Calculated properties

CrC2 (space group P6/mmm, No. 191), lattice parameters set to CrB2 values
functional: PBEsol
electronic density of states near the Fermi level (within about 0.2 eV): 0.638 states/eV per atom
⟨vF⟩: 4.336 10⁵ m/s
spin polarization near the Fermi level: 32.24 %
largest atomic spin magnetic moment: 2.038 Bohr magnetons
unscreened plasma energy averaged over polarisation directions: 7.468 eV
unscreened plasma energy in the basal plane: 7.623 eV

InLa2 (space group P63/mmc, No. 194), (0001) in-plane biaxial strain of +3%
functional: PBEsol
electronic density of states near the Fermi level (within about 0.2 eV): 1.591 states/eV per atom
strain energy: 16.20 meV/atom
mean in-plane stress (negative in compression): 2.702 GPa

Cr2HF (space group P-4m2, No. 115), pressurized to 6 GPa
functional: r²SCAN
remark: not the ground state
electronic density of states near the Fermi level (within about 0.2 eV): 0.658 states/eV per atom
⟨vF⟩: 2.129 10⁵ m/s
spin polarization near the Fermi level: 55.20 %
largest atomic spin magnetic moment: 2.683 Bohr magnetons

NbTa2ZrN4 (space group P3m1, No. 156)
functional: PBE
electronic density of states near the Fermi level (within about 0.2 eV): 0.428 states/eV per atom

CeTl3F6 (space group Fm-3m, No. 225)
functional: r²SCAN
electronic density of states near the Fermi level (within about 0.2 eV): 0.393 states/eV per atom
spin polarization near the Fermi level: 67.43 %
largest atomic spin magnetic moment: 0.775 Bohr magnetons

rock-salt titanium(III) nitride (space group Fm-3m, No. 225), under uniaxial strain of +2% in the [001] direction, other dimensions fixed
functional: PBE
electronic density of states near the Fermi level (within about 0.2 eV): 0.436 states/eV per atom
⟨vF⟩: 6.857 10⁵ m/s
strain energy: 6.305 meV/atom
σ (uniaxial, tension positive): 10.32 GPa

Al2Cu3Co3 (space group Fmmm, No. 69)
functional: PBEsol
electronic density of states near the Fermi level (within about 0.2 eV): 0.891 states/eV per atom
spin polarization near the Fermi level: -67.40 %
largest atomic spin magnetic moment: 1.042 Bohr magnetons

CdSrO2 (space group P4/mmm, No. 123)
functional: PBEsol
remark: doubtful
electronic density of states near the Fermi level (within about 0.2 eV): 0.013 states/eV per atom

AgZr2 (space group I4/mmm, No. 139), pressurized to 4.5 GPa
functional: LAK
electronic density of states near the Fermi level (within about 0.2 eV): 0.554 states/eV per atom
⟨vF⟩: 4.543 10⁵ m/s

VAgOSe (space group Pmm2, No. 25)
functional: LDA
electronic density of states near the Fermi level (within about 0.2 eV): 0.620 states/eV per atom
⟨vF⟩: 2.525 10⁵ m/s
spin polarization near the Fermi level: 32.86 %
largest atomic spin magnetic moment: 1.318 Bohr magnetons

TaMoN2 (space group P-3m1)
functional: PBEsol
electronic density of states near the Fermi level (within about 0.2 eV): 0.399 states/eV per atom
⟨vF⟩: 6.056 10⁵ m/s

ordered W0.5Mo0.5Co3 (space group P-6m2, No. 187), pressurized to 2.5 GPa
functional: PBE
electronic density of states near the Fermi level (within about 0.2 eV): 0.700 states/eV per atom
spin polarization near the Fermi level: -6.70 %
largest atomic spin magnetic moment: 0.321 Bohr magnetons

CaNi2P2 (space group I4/mmm), +1.2% uniaxial strain along [001]
functional: r²SCAN
electronic density of states near the Fermi level (within about 0.2 eV): 0.422 states/eV per atom

CoNi2GeAl2 (space group P4mm)
functional: WC
electronic density of states near the Fermi level (within about 0.2 eV): 0.493 states/eV per atom
spin polarization near the Fermi level: -5.26 %
largest atomic spin magnetic moment: 0.605 Bohr magnetons

Heusler AlZr2Ti
functional: PBE
remark: not the ground state
electronic density of states near the Fermi level (within about 0.2 eV): 1.156 states/eV per atom
⟨vF⟩: 2.132 10⁵ m/s
spin polarization near the Fermi level: -1.43 %
largest atomic spin magnetic moment: 1.161 Bohr magnetons

ReMoSe3S, freestanding sheet, uniaxial Δa/a0 = +1.2%, with a the shortest lattice vector
functional: LDA
electronic density of states near the Fermi level (within about 0.2 eV): 0.505 states/eV per atom